According to HSE03, InGa2As2Sb (Imm2) has a calculated band gap of 0.2 eV.
At the r2SCAN+SOC level, PtZn3(100) (Pmmn) (film 8.7 angstroms in thickness) shows a calculated band gap of 0.0 eV.